Computed values

rutile-type ZrO2 (P42/mnm), Bi substituting for Zr, 1 in 8
functional: PBE
remark: doubtful
net magnetic moment of the simulation cell (spin only): 0.495 μ_B
highest spin moment of any atom: 0.088 μ_B

Y2SSe2 (P-6m2), neutral Y vacancy (6-fold site), under -1% of biaxial strain in the (0001) plane (on the ordered crystal's own axes), 35-atom cell
functional: PBEsol
remark: doubtful
net magnetic moment of the simulation cell (spin only): 0.998 μ_B

HfNiGe (I-4m2), neutral Ni-on-Hf antisite, under +2% of biaxial strain in the (001) plane (on the ordered crystal's own axes), 24-atom cell
functional: PBEsol
remark: doubtful: the moment doesn't fit the electron count, so bands are partly filled on this k-mesh
net magnetic moment of the simulation cell (spin only): 1.414 μ_B
highest spin moment of any atom: 0.651 μ_B

gahnite (Al₂O₄Zn), Ga-for-Zn substitution, x_Ga = 12.5%
functional: PBEsol
remark: doubtful
net magnetic moment of the simulation cell (spin only): 0.407 μ_B
highest spin moment of any atom: 0.030 μ_B